Simulation summary

According to HSE06 ΔSCF, the mean line of the regular Ge atoms inside the amorphous GeO2 in a stack of GeO₂ on (001) germanium (remark: one small model of the interface; includes this model's interface dipole) has a difference of the Ge 2p binding energy from that of gaseous GeH4 (the solid's counted from the valence band maximum of Ge, and the gas's from the vacuum level) of -5.15 eV.